{"compound": "(120) twin boundary in monoclinic HfO2", "method": "GGA-PBEsol", "remark": "from thin grains and few k-points, so it can be tenths of an eV off; a lower structure may exist", "position of the highest occupied level relative to the bulk valence band edge [eV]": -0.08, "lowest empty level relative to the bottom of the bulk conduction band [eV]": -0.01}
{"compound": "Σ13 (320)[001] symmetric tilt grain boundary in diamond-cubic C", "method": "r2SCAN meta-GGA", "remark": "from thin grains and few k-points, so it can be tenths of an eV off", "position of the highest occupied level relative to the bulk valence band edge [eV]": -0.08, "lowest empty level relative to the bottom of the bulk conduction band [eV]": -0.67}
{"compound": "the Σ5 (740)/(810)[001] asymmetric tilt grain boundary in diamond-cubic Si", "method": "GGA-PBEsol", "remark": "from thin grains and few k-points, so it can be tenths of an eV off", "position of the highest occupied level relative to the bulk valence band edge [eV]": -0.12, "lowest empty level relative to the bottom of the bulk conduction band [eV]": 0.17}
{"compound": "(212) twin boundary in rutile SnO2", "method": "r2SCAN meta-GGA", "remark": "from thin grains and few k-points, so it can be tenths of an eV off; the two grains' band edges are offset, which narrows the gap", "position of the highest occupied level relative to the bulk valence band edge [eV]": -0.06, "lowest empty level relative to the bottom of the bulk conduction band [eV]": -0.03}
{"compound": "the Σ11 (332)[1-10] symmetric tilt grain boundary in rock-salt MgO", "method": "GGA-PBEsol", "remark": "from thin grains and few k-points, so it can be tenths of an eV off; the two grains' band edges are offset, which narrows the gap", "position of the highest occupied level relative to the bulk valence band edge [eV]": 0.80, "lowest empty level relative to the bottom of the bulk conduction band [eV]": -1.00}